First-principles data

| Crystal | Case | Method | Remark | log₁₀(k/s⁻¹) of the lowest-barrier H2 migration hop at 100 °C, q = 0 | log₁₀(k/s⁻¹) of the lowest-barrier H2 migration hop at 250 °C, q = 0 | log₁₀(k/s⁻¹) of the lowest-barrier H2 migration hop at 400 °C, q = 0 |
|---|---|---|---|---|---|---|
| intact H2 molecule in the interstitial space of amorphous In–Ga–Zn oxide (In/Ga/Zn = 1/3/6) | mean over near-void sites | HISS + transition-state theory with r2SCAN prefactors | a learned potential made the glass; not checked against measurements | -1.7 | 2.3 | 4.4 |